According to DFT (LDA), the (11-20) face of trigonal ZrNiAuAl (P-3m1) (t_film = 10.6 Å) has an electron work function of 4.32 eV.
According to DFT-HSE06, a (100) slab of InSnBi (ca. 9 Å thick) has an electron work function of 3.97 eV.
According to DFT-PBEsol, the (010) face of monoclinic Ru2Co3Ni2 (Cm) (t_film = 5.3 Å) has an electron work function of 4.97 eV.
According to DFT-PBEsol, the (100) surface of NbW4Mo (C2/m) (3.9 Å film) has an electron work function of 4.38 eV.
At the rVV10 level, a sheet of TaSn2PtSe8 (Pm) (2 layers) shows an electron work function of 5.44 eV.
According to DFT-r2SCAN, the (11-20) face of trigonal TiMo2RuN4 (P-3m1) (t_film = 5.7 Å) has an electron work function of 4.09 eV.
At the DFT-r2SCAN level, a (10-10) slab of BaRh2In (approximately 12 Å thick, indexed in the ordered unit cell, with Ir on the outermost Rh sites) shows an electron work function of 3.09 eV.
At the DFT-PBEsol level, the (10-10) surface of AuIn (P63/mmc) (3.7 Å film) shows an electron work function of 4.07 eV.
According to r2SCAN+D3(BJ), a freestanding sheet of rhombohedral TiF (R-3m) (1 ML) has an electron work function of 4.10 eV.
At the DFT-r2SCAN level, the (110) face of tetragonal Mg4Sc3Ag (P4/mmm) (t_film = 4.9 Å) shows an electron work function of 3.68 eV.
According to r2SCAN+SOC, the (100) face of tetragonal BaPt2Al2 (P4/nmm) (t_film = 6.6 Å) has an electron work function of 3.37 eV.
At the EV93 level, the (101) face of tetragonal CaMg2Cu4 (I4/mcm) (t_film = 11.1 Å) shows an electron work function of 3.23 eV.
At the SOGGA level, the (100) face of monoclinic AgCuAl (P21/m) (t_film = 8.2 Å) shows an electron work function of 4.13 eV.
According to HSEsol, the (11-20) face of hexagonal ordered Ba0.75Sr0.25 (P-6m2) (t_film = 8.6 Å) has an electron work function of 2.36 eV.
At the DFT-PBEsol level, the (0001) face of hexagonal Ru4Rh3 (P63/m) (t_film = 4.3 Å) shows an electron work function of 5.17 eV.
According to DFT-r2SCAN, the (100) surface of WCr5 (C2/m) (8.6 Å film) has an electron work function of 4.25 eV.
At the DFT-PBEsol level, the (101) face of tetragonal W4Rh5Zn (P4/mmm) (t_film = 5.4 Å) shows an electron work function of 4.39 eV.
According to DFT-HSE06, the (001) surface of CoNi4 (I4/m) (6.9 Å film) (remark: doubtful: the cells may be in different spin or electronic states, so their differences needn't come from the stated change) has an electron work function of 4.20 eV.
According to DFT-HSE06, the (110) face of cubic Nb2MoCo (Fm-3m) (t_film = 8.8 Å) (remark: doubtful) has an electron work function of 4.43 eV.
At the DFT-r2SCAN level, the (100) face of orthorhombic Ca2PF (Pmmn) (t_film = 9.6 Å) shows an electron work function of 3.31 eV.
According to DFT-PBEsol, the (100) face of orthorhombic HfPd2Cu (Pmmn) (t_film = 6.8 Å) has an electron work function of 4.39 eV.
According to DFT-HSE06, a (110) slab of Ni2CuSb (around 10 angstroms thick, outermost copper swapped out for zinc) has an electron work function of 4.57 eV.
At the DFT-r2SCAN level, the (100) surface of YbNi2Si2 (I4/mmm) (5.8 Å film) shows an electron work function of 4.04 eV.
According to DFT-r2SCAN, the (111) face of cubic Cu3Si (Pm-3m) (t_film = 8.3 Å) has an electron work function of 4.96 eV.
In experiments on Pd (Fm-3m), the work function is 4.98 eV (mean value over faces). According to DFT-HSE06, the (0001) surface of Pd (R-3m) (6.8 Å film) (remark: doubtful) has an electron work function of 5.31 eV.
According to MS-PBEl, the (010) face of orthorhombic MnFeB2 (Amm2) (t_film = 8.7 Å) has an electron work function of 4.19 eV.
According to DFT-PBEsol, the (10-10) face of trigonal YGa3Al2 (P-3m1) (t_film = 3.9 Å) has an electron work function of 4.38 eV.
According to vdW-DF2, the (100) face of tetragonal Ta3Mo5 (I4/mmm) (t_film = 11.2 Å) has an electron work function of 4.24 eV.
According to WC, the (001) face of orthorhombic BaSr2Pd (Cmcm) (t_film = 15.5 Å) has an electron work function of 2.48 eV.
According to DFT-r2SCAN, the (100) face of tetragonal Ti6C2N (P42/mnm) (t_film = 7.4 Å) has an electron work function of 2.98 eV.
According to r2SCAN+D3(BJ)+SOC, the (001) surface of WRh3 (Pmmn) (4.7 Å film) has an electron work function of 4.99 eV.
According to DFT-PBEsol, the (11-20) face of rhombohedral ordered SrMg0.5Zn0.5 (R3m) (t_film = 7.1 Å) has an electron work function of 2.97 eV.